orthorhombic LaVO2N (#33)
functional: r2SCAN
formation energy per atom: -2.64 eV atom⁻¹

Os2SbS3 (C2/m)
functional: r2SCAN
formation energy per atom: -0.34 eV atom⁻¹

tetragonal Cs2CoF5 (#123)
functional: r²SCAN+U
formation energy per atom: -2.68 eV atom⁻¹

hexagonal TaVGeC (#186)
functional: PBE
formation energy per atom: -0.48 eV atom⁻¹

monoclinic Cs2TlBi (#15)
functional: PBE
formation energy per atom: -0.29 eV atom⁻¹

hexagonal calcium hydroxide chloride (Ca(OH)Cl) (#186)
functional: r²SCAN+rVV10
formation energy per atom: -2.40 eV atom⁻¹

orthorhombic NaHf2N3 (#36)
functional: r2SCAN
formation energy per atom: -1.51 eV atom⁻¹

Cs2CrO3 (Cmcm)
functional: r2SCAN
formation energy per atom: -1.99 eV atom⁻¹